Computed values

Crystal	Case	Theory	Remark	Mo 3d5/2 BE (vs. E$_F$, one-point calibration to experiment) [eV]	XPS chemical shift of Mo 3d5/2 from the substrate component [eV]
bare Mo(110) surface	surface Mo atom (bonded to H and 10 Mo, and to C and Pt of the adsorbate; 0.1 Å above the adsorbate-free surface's top heavy atom) beside intact adsorbed Pt(MeCp)Me3, surface coverage 0.89 nm⁻²	RPBE ΔSCF on r2SCAN+rVV10 geometries	its lab check passed, but had no case like this; partly dissociated, with a bond stretched by over 18%	227.90	0.00